PBEsol run on CrMo₃N₄ (space group C2/m, no. 12), +1% [0001] uniaxial strain finished: DOS within ~0.4 eV of EF = 0.546 states/eV per atom, maximum spin magnetic moment on a single atom = 0.944 Bohr magnetons, strain-induced change in total energy = 1.812 meV atom⁻¹, uniaxial stress σ (positive in tension) = 6.431 GPa